Calculated properties

Within RPBE on r2SCAN+rVV10 geometries, the Mo/o-Hf₀.₅Zr₀.₅O₂/Mo stack in short circuit ((001)-oriented Pca2_1 film, (110)-oriented metal) (8 cation monolayers, chemically ordered alloy, epitaxially strained bcc Mo, ideal abrupt monodomain, nonpolar reference cubic fluorite, Ta substituted for the electrode metal in the plane next to the film at the top interface, P pointing toward the bottom, away from the top interface) (remark: not checked against measurements) is found to have a top-interface electron barrier change from the unmodified interface of -0.25 eV.

Within LDA on r2SCAN+rVV10 geometries, the Mo(110)/wz-Al₀.₆₇Sc₀.₃₃N(0001)/Mo(110) heterostructure under short-circuit conditions (8 cation planes thick, ordered alloy with zigzag chains of the rarer cation, bcc Mo strained to fit the film, single domain, with Ti in place of the metal of the electrode's first plane at its top interface, polarized away from the top interface) (remark: not checked against measurements) is found to have a top-interface electron barrier change from the unmodified interface of -0.45 eV.